Task: estimate the AM05 result for GeTiSn2O8 (R3m, no. 160) (remark: doubtful: it includes the strain energy of another functional's geometry).
Answer: formation energy referenced to the R3m phases of GeTi3O8 and GeSn3O8 -17.97 meV atom⁻¹